Calculated properties

Formula & Case & Theory & Remark & Zr 3d5/2 binding energy shift relative to the substrate peak [eV] & Initial-state contribution to the Zr 3d5/2 core-level shift relative to the substrate peak [eV] & Core-hole screening contribution to the Zr 3d5/2 BE shift relative to the substrate signal [eV] \\
\hline
hydroxylated m-ZrO$_{2}$($\bar{1}$11) slab with 4.5 bridge-bonded OH per nm² of surface & surface Zr atom (bonded to 6 O, and to N of the adsorbate; 1.5 Å below the adsorbate-free surface's top heavy atom; one of 2 alike) beside intact adsorbed ZrCp(NMe2)3, coverage 0.75 per nm² & r2SCAN ΔSCF on r2SCAN+rVV10 geometries & its lab check passed, but had no case like this; partly dissociated, with a bond stretched by over 18%; a bond of the surface opens; less sure for a transition metal in a compound & -0.05 & 0.02 & -0.07 \\